| Crystal | Space group | Case | Method | Work function [eV] |
|---|---|---|---|---|
| ZnInF6 | R-3 | (11-20) surface, 5.3 Å film | LDA | 10.18 |
| CaCu9Cd2 | P4/mbm | (100) surface, 12.4 Å film | HISS | 4.29 |